Simulation summary

Task: estimate the DFT (PBE) result for SrAl2Si2 (space group P-3m1).
Answer: DOS near E_F (about ±0.4 eV) 0.124 states/eV per atom

Q: What does DFT (PBE) give for Ge3CSi12 (space group I-4m2)?
A: The DOS near E_F (about ±0.4 eV) is 0.083 states/eV per atom.

Task: estimate the SCAN result for neutral molybdenum on the tellurium site (site 4 of 4) in Mo3ReTe8 (space group Pmm2) (24-atom cell).
Answer: DOS near E_F (about ±0.4 eV) 0.411 states/eV per atom

Task: estimate the AM05 result for a gold-for-cobalt substitution in Co2Ag (space group P-3m1) (25% Au).
Answer: DOS near E_F (about ±0.4 eV) 1.001 states/eV per atom, electron spin polarization in an energy window around E_F -69.58 %, net spin magnetisation per cell 5.212 Bohr magnetons and largest local spin magnetic moment μ_spin 1.791 Bohr magnetons

Q: What does DFT (PBEsol) give for a copper-for-silver substitution in AgAl6 (space group C2/m) (1 in 4) (remark: doubtful)?
A: The DOS near E_F (about ±0.4 eV) is 0.371 states/eV per atom.

Q: What does WC give for Zr3O (space group P6322)?
A: The DOS near E_F (about ±0.4 eV) is 0.686 states/eV per atom.

Task: estimate the DFT (PBEsol) result for a zirconium-for-tantalum substitution in Hf3TaC4 (space group P4/mmm) (1 in 4).
Answer: DOS near E_F (about ±0.4 eV) 0.190 states/eV per atom

Task: estimate the DFT-LDA result for W3Au (space group Fm-3m).
Answer: DOS near E_F (about ±0.4 eV) 1.032 states/eV per atom